Computed values

* germanium (100) surface in the 2×1 reconstruction with one hydrogen atom at each end of every dimer, etch step (*Ge)2(*GeH)GeH + CF2(g) → (*Ge)(*GeH)GeH-CF2-*Ge (CF2 inserting into the Ge-Ge back bond), cell area 1.28 nm²: HSE06-D3(BJ)//r2SCAN+rVV10 (remark: not checked against measurements) binding energy of the reactant to the surface (negative if bound) -0.18 eV, product energy relative to the separated reactants -1.40 eV
* SiO₂(101) surface (α-cristobalite) bearing 4.9 OH/nm² as single silanols, reaction O-SiMe3* + ZnEt2 → O-ZnEt* + SiMe3Et (inhibitor's displacement; following O-H* + SiMe3(NMe2) → O-SiMe3* + HNMe2; the grafted Si is bonded to one O of the surface), 1.63 nm² supercell: r2SCAN+rVV10 (remark: not checked against measurements) binding energy before reaction (negative if bound) -0.74 eV, reaction energy after desorption of the gaseous product, relative to the separated reactants 0.04 eV, reaction energy excluding product desorption (separated reactants to adsorbed products) -0.52 eV, desorption energy E_des (gaseous product) 0.55 eV